DFT results

According to r2SCAN on r2SCAN+rVV10 geometries, a surface Ir atom (bonded to O and 9 Ir, and to Ga of the adsorbate; 1.2 Å below the adsorbate-free surface's top heavy atom; one of 3 alike) beside reacted GaMe3 (split into CH3Ga (on Ir) and 2 × CH3 (on Ir)) on Ir(111)-(2×2)-O (θ = 1/4, fcc sites) (0.98 nm⁻² coverage) (remark: other products may be lower) has a ground-state Bader charge of Ir of 0.06 e and a Bader atomic charge q(Ir) in the core-hole final state, hole charge counted of -0.09 e.